We ran r²SCAN on Mn on Si's site in Si2CN4 (space group Aea2) and found that its m_loc(Mn), q = -1, PAW-sphere projection is 3.55 μ_B and its m_loc(Mn), q = -2, PAW-sphere projection is 4.34 μ_B.